Relaxed structures from a DFT study of these cases:
- interstitial C in TiSi2 (Cmcm)
- interstitial C next to a vacancy of Ti in TiSi2 (Cmcm)
- C on Si's site in TiSi2 (Cmcm)
- interstitial C next to a vacancy of Si in TiSi2 (Cmcm)

They can include metastable forms and reference structures, such as a clean host or a free molecule. Learned potentials proposed many of the starting structures, and made any amorphous part.

A periodic cell (CSi144Ti72), relaxed in r2SCAN:
217
Lattice="-10.5825 0 -10.6963 10.5825 0 -10.6963 10.5825 -13.5139 0" pbc="T T T"
Si 1.764 -3.347 -20.501
Ti 7.055 -12.121 -18.72
Ti 10.583 -12.122 -18.721
Si 8.816 -10.134 -18.722
Si 3.525 -7.557 -18.692
Si 7.045 -7.545 -18.721
Ti 5.274 -5.354 -18.711
Si -0.023 -3.346 -18.67
Si 3.55 -3.346 -18.67
Si -1.762 -0.786 -18.719
Si 1.764 -0.776 -18.71
Ti 1.764 -5.35 -18.508
Si 8.818 -12.724 -16.935
Si 12.346 -12.717 -16.93
Si 7.055 -10.146 -16.936
Si 10.58 -10.144 -16.939
Ti 5.294 -8.16 -16.932
Ti 8.812 -8.157 -16.945
Si 3.576 -5.997 -16.882
Si 7.049 -5.973 -16.94
Si -1.771 -3.379 -16.921
Si 5.298 -3.379 -16.921
Si 1.764 -3.332 -16.889
Ti -0.006 -1.375 -16.921
Ti 3.533 -1.375 -16.921
Ti 3.53 -12.12 -15.154
Ti 7.055 -12.121 -15.153
Ti 10.58 -12.12 -15.152
Ti 14.112 -12.12 -15.152
Si 8.817 -10.136 -15.157
Si 12.346 -10.137 -15.16
Si 10.574 -7.572 -15.181
Si 7.055 -7.543 -15.153
Ti 8.806 -5.358 -15.174
Si -3.528 -3.366 -15.153
Si 7.055 -3.366 -15.153
Si -5.287 -0.785 -15.158
Si 1.764 -10.137 -15.146
Si 5.293 -10.136 -15.15
Si -0.009 -7.572 -15.126
Si 3.536 -7.572 -15.126
Ti -1.777 -5.358 -15.132
Ti 1.764 -5.357 -15.148
Ti 5.304 -5.358 -15.132
Si -0.009 -3.37 -15.135
Si 3.537 -3.37 -15.135
Si -1.768 -0.785 -15.148
Si 1.764 -0.782 -15.145
Si 5.295 -0.785 -15.148
Si 5.292 -12.724 -13.371
Si 8.817 -12.723 -13.368
Si 12.346 -12.722 -13.368
Si 15.875 -12.723 -13.368
Si 3.53 -10.144 -13.367
Si 7.055 -10.146 -13.37
Si 10.581 -10.147 -13.375
Si 14.111 -10.147 -13.375
Ti 1.764 -8.156 -13.362
Ti 5.298 -8.157 -13.361
Ti 8.816 -8.16 -13.374
Ti 12.346 -8.164 -13.393
Si -0.007 -5.971 -13.362
Si 3.534 -5.971 -13.362
Si 7.061 -5.973 -13.366
Si 10.534 -5.997 -13.424
Si -1.769 -3.377 -13.36
Si 1.764 -3.378 -13.363
Si 5.297 -3.377 -13.36
Si 8.812 -3.379 -13.386
Ti -3.53 -1.39 -13.368
Ti -0.002 -1.391 -13.364
Ti 3.53 -1.391 -13.364
Ti 7.058 -1.39 -13.368
Ti 12.346 -5.35 -11.798
Ti 0.001 -12.122 -11.585
Ti 3.527 -12.122 -11.585
Ti 7.055 -12.121 -11.587
Ti 10.582 -12.122 -11.587
Ti 14.11 -12.122 -11.587
Ti 17.637 -12.121 -11.587
Si 1.764 -10.133 -11.584
Si 5.294 -10.134 -11.584
Si 8.82 -10.138 -11.589
Si 12.346 -10.141 -11.595
Si 15.872 -10.138 -11.589
Si 10.585 -7.557 -11.614
Si 14.107 -7.557 -11.614
Si -3.537 -7.545 -11.585
Si -0.004 -7.545 -11.581
Si 3.532 -7.545 -11.581
Si 7.065 -7.545 -11.585
Ti -5.308 -5.354 -11.595
Ti -1.774 -5.361 -11.583
Ti 1.764 -5.362 -11.587
Ti 5.302 -5.361 -11.583
Ti 8.836 -5.354 -11.595
Si -3.533 -3.37 -11.584
Si -0.002 -3.374 -11.584
Si 3.529 -3.374 -11.584
Si 7.061 -3.37 -11.584
Si 10.56 -3.346 -11.636
Si -8.819 -0.776 -11.596
Si -5.293 -0.786 -11.588
Si -1.766 -0.788 -11.586
Si 1.764 -0.788 -11.586
Si 5.293 -0.788 -11.586
Si 8.821 -0.786 -11.588
Si 1.764 -12.716 -9.805
Si 5.292 -12.723 -9.805
Si 8.819 -12.726 -9.805
Si 12.346 -12.726 -9.805
Si 15.874 -12.726 -9.805
Si 19.4 -12.723 -9.805
Si -0.001 -10.14 -9.805
Si 3.529 -10.14 -9.805
Si 7.061 -10.141 -9.805
Si 10.585 -10.145 -9.805
Si 14.108 -10.145 -9.805
Si 17.632 -10.141 -9.805
Ti -1.772 -8.152 -9.805
Ti 1.764 -8.152 -9.805
Ti 5.3 -8.152 -9.805
Ti 8.832 -8.163 -9.805
Ti 12.346 -8.18 -9.805
Ti 15.861 -8.163 -9.805
Si -3.547 -5.968 -9.805
Si -0.005 -5.966 -9.805
Si 3.533 -5.966 -9.805
Si 7.074 -5.968 -9.805
Si 10.588 -5.974 -9.805
Si 14.104 -5.974 -9.805
C 12.346 -5.283 -9.805
Si -5.3 -3.383 -9.805
Si -1.767 -3.379 -9.805
Si 1.764 -3.382 -9.805
Si 5.295 -3.379 -9.805
Si 8.827 -3.383 -9.805
Ti -7.061 -1.422 -9.805
Ti -3.527 -1.392 -9.805
Ti 0 -1.394 -9.805
Ti 3.528 -1.394 -9.805
Ti 7.055 -1.392 -9.805
Ti 10.589 -1.422 -9.805
Ti 3.527 -12.122 -8.025
Ti 7.055 -12.121 -8.023
Ti 10.582 -12.122 -8.022
Ti 14.11 -12.122 -8.022
Si 1.764 -10.133 -8.025
Si 5.294 -10.134 -8.026
Si 8.82 -10.138 -8.02
Si 12.346 -10.141 -8.015
Si 15.872 -10.138 -8.02
Si 10.585 -7.557 -7.996
Si -0.004 -7.545 -8.029
Si 3.532 -7.545 -8.029
Si 7.065 -7.545 -8.025
Ti -1.774 -5.361 -8.027
Ti 1.764 -5.362 -8.023
Ti 5.302 -5.361 -8.027
Ti 8.836 -5.354 -8.015
Si -3.533 -3.37 -8.026
Si -0.002 -3.374 -8.026
Si 3.529 -3.374 -8.026
Si 7.061 -3.37 -8.026
Si -5.293 -0.786 -8.022
Si -1.766 -0.788 -8.024
Si 1.764 -0.788 -8.024
Si 5.293 -0.788 -8.024
Si 5.292 -12.724 -6.239
Si 8.817 -12.723 -6.242
Si 12.346 -12.722 -6.242
Si 15.875 -12.723 -6.242
Si 3.53 -10.144 -6.243
Si 7.055 -10.146 -6.24
Si 10.581 -10.147 -6.235
Si 14.111 -10.147 -6.235
Ti 1.764 -8.156 -6.248
Ti 5.298 -8.157 -6.248
Ti 8.816 -8.16 -6.236
Ti 12.346 -8.164 -6.217
Si -0.007 -5.971 -6.248
Si 3.534 -5.971 -6.248
Si 7.061 -5.973 -6.244
Si 10.534 -5.997 -6.186
Si -1.769 -3.377 -6.25
Si 1.764 -3.378 -6.247
Si 5.297 -3.377 -6.25
Ti -3.53 -1.39 -6.241
Ti -0.002 -1.391 -6.246
Ti 3.53 -1.391 -6.246
Ti 7.058 -1.39 -6.241
Ti 7.055 -12.121 -4.457
Ti 10.58 -12.12 -4.458
Si 5.293 -10.136 -4.46
Si 8.817 -10.136 -4.453
Si 3.536 -7.572 -4.484
Si 7.055 -7.543 -4.457
Ti 1.764 -5.357 -4.462
Ti 5.304 -5.358 -4.478
Si -0.009 -3.37 -4.475
Si 3.537 -3.37 -4.475
Si -1.768 -0.785 -4.462
Si 1.764 -0.782 -4.465
Si 8.818 -12.724 -2.675
Si 12.346 -12.717 -2.68
Si 7.055 -10.146 -2.673
Si 10.58 -10.144 -2.671
Ti 5.294 -8.16 -2.678
Ti 8.812 -8.157 -2.665
Si 3.576 -5.997 -2.728
Si 7.049 -5.973 -2.67
Si 5.298 -3.379 -2.689
Si 1.764 -3.332 -2.721
Ti -0.006 -1.375 -2.689
Ti 3.533 -1.375 -2.689
Si 8.816 -10.134 -0.888
Si 3.55 -3.346 -0.94

A periodic cell (CSi144Ti72), relaxed in r2SCAN:
217
Lattice="-10.5825 0 -10.6963 10.5825 0 -10.6963 10.5825 -13.5139 0" pbc="T T T"
C 1.764 -1.566 -20.501
Si 1.764 -0.681 -18.825
Ti 7.04 -12.107 -18.711
Ti 10.568 -12.121 -18.715
Si 5.285 -10.124 -18.717
Si 8.808 -10.125 -18.719
Si 7.059 -7.55 -18.715
Si 3.527 -7.55 -18.719
Ti 5.312 -5.385 -18.709
Ti 1.764 -5.34 -18.729
Si 3.582 -3.408 -18.701
Si -1.834 -0.763 -18.69
Si 1.764 -3.367 -16.961
Ti -0.003 -1.386 -16.979
Ti 3.53 -1.386 -16.979
Si 8.806 -12.708 -16.927
Si 12.346 -12.702 -16.924
Si 7.049 -10.134 -16.932
Si 10.582 -10.142 -16.935
Ti 8.823 -8.156 -16.937
Ti 5.291 -8.149 -16.934
Si 3.528 -5.969 -16.94
Si 7.064 -5.973 -16.931
Si 5.307 -3.383 -16.933
Ti 3.526 -12.115 -15.152
Ti 7.055 -12.115 -15.153
Ti 10.584 -12.115 -15.155
Ti 14.108 -12.115 -15.155
Si 1.764 -10.128 -15.154
Si 5.291 -10.128 -15.153
Si 8.819 -10.128 -15.154
Si 12.346 -10.128 -15.152
Si 7.055 -7.552 -15.153
Si 0.002 -7.545 -15.156
Si 3.525 -7.545 -15.156
Si 10.585 -7.545 -15.15
Ti -1.761 -5.366 -15.158
Ti 1.764 -5.359 -15.16
Ti 5.289 -5.366 -15.158
Si 0.006 -3.371 -15.17
Si 3.522 -3.371 -15.17
Si 7.055 -3.382 -15.153
Si -1.755 -0.791 -15.165
Si 1.764 -0.789 -15.177
Si 5.282 -0.791 -15.165
Ti 8.821 -5.366 -15.148
Si -5.3 -0.791 -15.141
Si 5.304 -12.708 -13.379
Si 8.826 -12.73 -13.377
Si 12.346 -12.731 -13.377
Si 15.866 -12.73 -13.377
Si 3.528 -10.142 -13.372
Si 7.061 -10.134 -13.374
Si 10.585 -10.137 -13.372
Si 14.108 -10.137 -13.372
Ti 5.287 -8.156 -13.369
Ti 1.764 -8.15 -13.373
Ti 8.819 -8.149 -13.372
Ti 12.346 -8.148 -13.369
Si 0.005 -5.967 -13.377
Si 3.522 -5.967 -13.377
Si 7.046 -5.973 -13.376
Si 10.582 -5.969 -13.366
Si -5.276 -3.383 -13.373
Si -1.75 -3.389 -13.38
Si 1.764 -3.387 -13.38
Si 5.277 -3.389 -13.38
Si 8.803 -3.383 -13.373
Ti -3.505 -1.399 -13.386
Ti 0.008 -1.396 -13.382
Ti 3.52 -1.396 -13.382
Ti 7.033 -1.399 -13.386
Ti -0.015 -12.121 -11.591
Ti 3.542 -12.121 -11.591
Ti 7.07 -12.107 -11.595
Ti 10.586 -12.115 -11.59
Ti 14.106 -12.115 -11.59
Ti 17.622 -12.107 -11.595
Si 1.764 -10.119 -11.588
Si 5.302 -10.125 -11.587
Si 8.825 -10.124 -11.59
Si 12.346 -10.128 -11.589
Si 15.868 -10.124 -11.59
Si -3.523 -7.55 -11.591
Si 7.051 -7.55 -11.591
Si 0.003 -7.537 -11.589
Si 3.525 -7.537 -11.589
Si 10.583 -7.55 -11.587
Si 14.11 -7.55 -11.587
Ti -5.271 -5.385 -11.597
Ti -1.753 -5.369 -11.594
Ti 1.764 -5.363 -11.591
Ti 5.28 -5.369 -11.594
Ti 8.798 -5.385 -11.597
Ti 12.346 -5.34 -11.577
Si -7 -3.408 -11.605
Si -3.502 -3.384 -11.6
Si 0.007 -3.375 -11.593
Si 3.521 -3.375 -11.593
Si 7.03 -3.384 -11.6
Si 10.528 -3.408 -11.605
Si -5.221 -0.763 -11.617
Si -1.751 -0.786 -11.592
Si 1.764 -0.785 -11.591
Si 5.279 -0.786 -11.592
Si 8.749 -0.763 -11.617
Si -8.819 -0.681 -11.481
Si 5.339 -12.725 -9.805
Si 8.829 -12.728 -9.805
Si 12.346 -12.726 -9.805
Si 15.864 -12.728 -9.805
Si 19.353 -12.725 -9.805
Si 1.764 -12.32 -9.805
Si -0.013 -10.123 -9.805
Si 3.54 -10.123 -9.805
Si 7.063 -10.133 -9.805
Si 10.585 -10.137 -9.805
Si 14.108 -10.137 -9.805
Si 17.63 -10.133 -9.805
Ti 1.764 -8.157 -9.805
Ti 12.346 -8.151 -9.805
Ti -1.764 -8.147 -9.805
Ti 5.291 -8.147 -9.805
Ti 8.818 -8.149 -9.805
Ti 15.874 -8.149 -9.805
Si -3.512 -5.979 -9.805
Si 0.005 -5.963 -9.805
Si 3.523 -5.963 -9.805
Si 7.039 -5.979 -9.805
Si 10.567 -5.976 -9.805
Si 14.125 -5.976 -9.805
Si -5.238 -3.444 -9.805
Si -1.751 -3.396 -9.805
Si 1.764 -3.386 -9.805
Si 5.278 -3.396 -9.805
Si 8.766 -3.444 -9.805
Si 12.346 -3.447 -9.805
Ti -6.832 -1.437 -9.805
Ti -3.509 -1.412 -9.805
Ti 0.002 -1.4 -9.805
Ti 3.526 -1.4 -9.805
Ti 7.037 -1.412 -9.805
Ti 10.36 -1.437 -9.805
Ti 3.542 -12.121 -8.019
Ti 7.07 -12.107 -8.015
Ti 10.586 -12.115 -8.02
Ti 14.106 -12.115 -8.02
Si 1.764 -10.119 -8.022
Si 5.302 -10.125 -8.023
Si 8.825 -10.124 -8.02
Si 12.346 -10.128 -8.021
Si 7.051 -7.55 -8.019
Si 0.003 -7.537 -8.021
Si 3.525 -7.537 -8.021
Si 10.583 -7.55 -8.023
Ti -1.753 -5.369 -8.016
Ti 1.764 -5.363 -8.019
Ti 5.28 -5.369 -8.016
Ti 8.798 -5.385 -8.013
Si -3.502 -3.384 -8.01
Si 0.007 -3.375 -8.017
Si 3.521 -3.375 -8.017
Si 7.03 -3.384 -8.01
Si 10.528 -3.408 -8.005
Si -5.221 -0.763 -7.993
Si -1.751 -0.786 -8.018
Si 1.764 -0.785 -8.019
Si 5.279 -0.786 -8.018
Si 5.304 -12.708 -6.231
Si 8.826 -12.73 -6.233
Si 12.346 -12.731 -6.233
Si 15.866 -12.73 -6.233
Si 3.528 -10.142 -6.238
Si 7.061 -10.134 -6.236
Si 10.585 -10.137 -6.238
Si 14.108 -10.137 -6.238
Ti 5.287 -8.156 -6.241
Ti 1.764 -8.15 -6.237
Ti 8.819 -8.149 -6.238
Ti 12.346 -8.148 -6.241
Si 0.005 -5.967 -6.233
Si 3.522 -5.967 -6.233
Si 7.046 -5.973 -6.234
Si 10.582 -5.969 -6.244
Si -1.75 -3.389 -6.23
Si 1.764 -3.387 -6.23
Si 5.277 -3.389 -6.23
Si 8.803 -3.383 -6.237
Ti -3.505 -1.399 -6.224
Ti 0.008 -1.396 -6.227
Ti 3.52 -1.396 -6.227
Ti 7.033 -1.399 -6.224
Ti 7.055 -12.115 -4.457
Ti 10.584 -12.115 -4.455
Si 5.291 -10.128 -4.457
Si 8.819 -10.128 -4.456
Si 7.055 -7.552 -4.457
Si 3.525 -7.545 -4.454
Ti 5.289 -5.366 -4.451
Si 7.055 -3.382 -4.457
Ti 1.764 -5.359 -4.449
Si 0.006 -3.371 -4.44
Si 3.522 -3.371 -4.44
Si -1.755 -0.791 -4.445
Si 1.764 -0.789 -4.433
Si 8.806 -12.708 -2.683
Si 12.346 -12.702 -2.685
Si 7.049 -10.134 -2.678
Si 10.582 -10.142 -2.675
Ti 8.823 -8.156 -2.673
Ti 5.291 -8.149 -2.676
Si 3.528 -5.969 -2.67
Si 7.064 -5.973 -2.679
Si 1.764 -3.367 -2.649
Ti -0.003 -1.386 -2.631
Ti 3.53 -1.386 -2.631
Si 8.808 -10.125 -0.891

A periodic cell (CSi144Ti71), relaxed in r2SCAN:
216
Lattice="-10.5825 0 -10.6963 10.5825 0 -10.6963 10.5825 -13.5139 0" pbc="T T T"
Si 3.534 -7.55 -18.772
Si 3.565 -3.388 -18.771
Ti 7.059 -12.125 -18.72
Ti 10.584 -12.126 -18.72
Si 8.818 -10.136 -18.719
Si 7.058 -7.553 -18.719
Ti 5.302 -5.359 -18.744
Si -1.757 -0.806 -18.723
Si 1.764 -0.782 -18.734
C 1.764 -5.32 -17.1
Si 3.489 -5.914 -17.04
Si 1.764 -3.433 -17
Si 8.821 -12.734 -16.941
Si 12.346 -12.73 -16.939
Si 7.053 -10.14 -16.938
Si 10.583 -10.143 -16.936
Ti 5.286 -8.16 -16.95
Ti 8.818 -8.153 -16.935
Si 7.042 -5.973 -16.939
Si 5.294 -3.388 -16.939
Ti 0.012 -1.438 -16.949
Ti 3.516 -1.438 -16.949
Ti 3.527 -12.12 -15.156
Ti 7.057 -12.122 -15.156
Ti 10.584 -12.123 -15.158
Ti 14.108 -12.123 -15.158
Si 5.292 -10.131 -15.158
Si 8.819 -10.132 -15.153
Si -0.003 -7.494 -15.166
Si 3.53 -7.494 -15.166
Si 7.048 -7.544 -15.154
Ti -1.743 -5.36 -15.158
Ti 5.271 -5.36 -15.158
Ti 8.811 -5.362 -15.158
Si -3.523 -3.373 -15.156
Si 7.05 -3.373 -15.156
Si -5.29 -0.786 -15.156
Si -1.757 -0.795 -15.158
Si 1.764 -0.791 -15.152
Si 5.284 -0.795 -15.158
Si 12.346 -10.129 -15.148
Si 10.583 -7.547 -15.148
Si -0.001 -3.362 -15.128
Si 3.528 -3.362 -15.128
Ti 1.764 -5.365 -14.988
Si 5.292 -12.723 -13.375
Si 8.821 -12.726 -13.375
Si 12.346 -12.723 -13.372
Si 15.872 -12.726 -13.375
Si 3.527 -10.138 -13.376
Si 7.054 -10.142 -13.374
Si 10.583 -10.136 -13.365
Si 14.109 -10.136 -13.365
Ti 5.288 -8.152 -13.38
Ti 8.818 -8.15 -13.37
Ti 1.764 -8.147 -13.372
Ti 12.346 -8.143 -13.354
Si 7.055 -5.963 -13.371
Si 10.576 -5.967 -13.372
Si -1.762 -3.385 -13.371
Si 5.29 -3.385 -13.371
Si 8.822 -3.384 -13.369
Ti -3.524 -1.393 -13.375
Ti -0.001 -1.383 -13.362
Ti 3.529 -1.383 -13.362
Ti 7.052 -1.393 -13.375
Si -0.034 -5.976 -13.329
Si 3.561 -5.976 -13.329
Si 1.764 -3.351 -13.334
Ti -0.001 -12.121 -11.593
Ti 3.529 -12.121 -11.593
Ti 7.052 -12.123 -11.594
Ti 10.582 -12.122 -11.59
Ti 14.111 -12.122 -11.59
Ti 17.64 -12.123 -11.594
Si 1.764 -10.13 -11.591
Si 5.29 -10.134 -11.592
Si 8.817 -10.131 -11.591
Si 12.346 -10.125 -11.58
Si 15.876 -10.131 -11.591
Si -0.002 -7.561 -11.575
Si 3.529 -7.561 -11.575
Si -3.521 -7.547 -11.595
Si 7.048 -7.547 -11.595
Si 10.571 -7.48 -11.554
Si 14.121 -7.48 -11.554
Ti -5.297 -5.365 -11.581
Ti -1.772 -5.359 -11.573
Ti 1.764 -5.355 -11.575
Ti 5.299 -5.359 -11.573
Ti 8.824 -5.365 -11.581
Ti 12.346 -5.356 -11.594
Si -3.526 -3.372 -11.591
Si -0.006 -3.369 -11.574
Si 3.534 -3.369 -11.574
Si 7.054 -3.372 -11.591
Si 10.591 -3.368 -11.591
Si -8.819 -0.8 -11.595
Si -5.29 -0.788 -11.594
Si -1.765 -0.784 -11.587
Si 1.764 -0.78 -11.583
Si 5.292 -0.784 -11.587
Si 8.817 -0.788 -11.594
Si 1.764 -12.726 -9.817
Si 5.291 -12.731 -9.806
Si 8.818 -12.719 -9.807
Si 12.346 -12.717 -9.806
Si 15.875 -12.719 -9.807
Si 19.402 -12.731 -9.806
Si 0 -10.145 -9.807
Si 3.527 -10.145 -9.807
Si 7.051 -10.146 -9.81
Si 10.576 -10.139 -9.807
Si 14.117 -10.139 -9.807
Si 17.641 -10.146 -9.81
Ti -1.761 -8.156 -9.805
Ti 1.764 -8.154 -9.802
Ti 5.289 -8.156 -9.805
Ti 8.797 -8.168 -9.807
Ti 12.346 -8.152 -9.818
Ti 15.895 -8.168 -9.807
Si -3.531 -5.982 -9.809
Si -0.005 -5.972 -9.797
Si 3.532 -5.972 -9.797
Si 7.058 -5.982 -9.809
Si -5.275 -3.37 -9.821
Si -1.767 -3.377 -9.8
Si 1.764 -3.377 -9.798
Si 5.294 -3.377 -9.8
Si 8.803 -3.37 -9.821
Ti -7.054 -1.388 -9.819
Ti -3.523 -1.385 -9.81
Ti -0.001 -1.388 -9.802
Ti 3.528 -1.388 -9.802
Ti 7.051 -1.385 -9.81
Ti 10.582 -1.388 -9.819
Si 10.695 -5.875 -9.722
Si 13.997 -5.875 -9.722
Si 12.346 -3.468 -9.737
Si 10.576 -7.55 -8.075
Si 10.545 -3.388 -8.075
Ti 3.526 -12.126 -8.024
Ti 7.051 -12.125 -8.024
Ti 10.582 -12.124 -8.024
Ti 14.111 -12.124 -8.024
Si 1.764 -10.135 -8.021
Si 5.292 -10.136 -8.022
Si 8.815 -10.139 -8.029
Si 12.346 -10.133 -8.028
Si 15.877 -10.139 -8.029
Si 7.052 -7.553 -8.023
Si -0.001 -7.545 -8.017
Si 3.528 -7.545 -8.017
Ti -1.772 -5.361 -8.02
Ti 1.764 -5.362 -8.02
Ti 5.299 -5.361 -8.02
Ti 8.808 -5.359 -8.047
Si -3.528 -3.365 -8.022
Si -0.002 -3.372 -8.019
Si 3.529 -3.372 -8.019
Si 7.056 -3.365 -8.022
Si -5.298 -0.806 -8.027
Si -1.764 -0.783 -8.023
Si 1.764 -0.782 -8.023
Si 5.292 -0.783 -8.023
Ti 8.824 -8.16 -6.254
Si 10.621 -5.914 -6.343
Si 5.289 -12.734 -6.245
Si 8.819 -12.723 -6.241
Si 12.346 -12.719 -6.242
Si 15.874 -12.723 -6.241
Si 3.527 -10.143 -6.24
Si 7.057 -10.14 -6.242
Si 10.582 -10.136 -6.249
Si 14.11 -10.136 -6.249
Ti 1.764 -8.152 -6.236
Ti 5.292 -8.153 -6.239
Ti 12.346 -8.162 -6.247
Si -0.002 -5.97 -6.235
Si 3.53 -5.97 -6.235
Si 7.068 -5.973 -6.243
Si -1.765 -3.378 -6.239
Si 1.764 -3.38 -6.238
Si 5.293 -3.378 -6.239
Si 8.816 -3.388 -6.243
Ti -3.524 -1.39 -6.24
Ti 0.001 -1.392 -6.241
Ti 3.527 -1.392 -6.241
Ti 7.051 -1.39 -6.24
Ti 7.053 -12.122 -4.46
Ti 10.583 -12.12 -4.46
Si 5.291 -10.132 -4.456
Si 8.819 -10.131 -4.462
Si 12.346 -10.12 -4.467
Si 3.527 -7.547 -4.452
Si 7.062 -7.544 -4.458
Ti 1.764 -5.359 -4.45
Ti 5.299 -5.362 -4.461
Si -0.001 -3.371 -4.459
Si 3.529 -3.371 -4.459
Si -1.765 -0.786 -4.46
Si 1.764 -0.784 -4.461
Si 8.819 -12.723 -2.679
Si 12.346 -12.726 -2.676
Si 7.056 -10.142 -2.678
Si 10.583 -10.138 -2.68
Ti 5.292 -8.15 -2.674
Ti 8.822 -8.152 -2.683
Si 3.534 -5.967 -2.676
Si 7.055 -5.963 -2.675
Si 1.764 -3.375 -2.671
Si 5.288 -3.384 -2.672
Ti -0.002 -1.39 -2.681
Ti 3.53 -1.39 -2.681
Si 8.82 -10.134 -0.896
Si 3.519 -3.368 -0.895
